formula  system  theory  remark  C_Q(¹⁷O) [MHz]
a-InGaZnO4  O atom (bonded to 1 In, 1 Ga and 1 Zn at 1.84 to 2.02 Å), quenched, defect-free, sample ID 2  HSE06 on r²SCAN geometries  such values missed their lab check; a learned potential made the glass  5.60